Calculated properties

When In2AlAsSb2 (space group F222) (+1% uniaxial strain along [001]) is calculated with BEEF-vdW, the D(E) averaged from about 0.2 eV below to about 0.2 eV above EF is 0.408 states/eV per atom.

We ran LAK on LiMgPtPb (space group F-43m) and found that its D(E) averaged from about 0.2 eV below to about 0.2 eV above EF is 0.256 states/eV per atom and its average vF is 10.07 10⁵ m/s.

We ran OFR2 on LaTi2B2 (space group I4/mmm) and found that its D(E) averaged from about 0.2 eV below to about 0.2 eV above EF is 0.718 states/eV per atom.

We ran GGA-PBEsol on BiTiF6 (space group R-3) (+1.5% uniaxial strain along [0001]) and found that its D(E) averaged from about 0.2 eV below to about 0.2 eV above EF is 0.854 states/eV per atom, its near-EF spin polarization is 99.98 %, its largest atomic spin magnetic moment is 0.858 μB, its E_strain is 0.611 meV per atom and its applied uniaxial stress (σ > 0 for tension) is 0.315 GPa.

We ran HSE06 hybrid DFT on Co3NiGe4 (space group C2/m) and found that its D(E) averaged from about 0.2 eV below to about 0.2 eV above EF is 0.267 states/eV per atom.

When V2MoSn (space group Ama2) is calculated with GGA-PBEsol (remark: doubtful: the average over energy may be far from the value at the Fermi level itself, and can even change the other way), the D(E) averaged from about 0.2 eV below to about 0.2 eV above EF is 0.631 states/eV per atom.

When HfTiNbSn (space group P4mm) (+0.8% biaxial strain in the (001) plane) is calculated with r2SCAN meta-GGA, the D(E) averaged from about 0.2 eV below to about 0.2 eV above EF is 0.656 states/eV per atom, the average vF is 3.869 10⁵ m/s, the E_strain is 1.582 meV per atom and the avg. in-plane stress (+ = tension) is 1.571 GPa.

We ran GGA-PBEsol on CrPd2PtNi4 (space group P4/mmm) (remark: not the ground state) and found that its D(E) averaged from about 0.2 eV below to about 0.2 eV above EF is 1.492 states/eV per atom, its near-EF spin polarization is 40.15 %, its largest atomic spin magnetic moment is 2.027 μB, its orbital part of the moment on the most strongly magnetic element is 0.002 μB, its isotropic shear modulus μ (Hill approximation) is 94.27 GPa and its Hill Young's modulus EH is 246.9 GPa.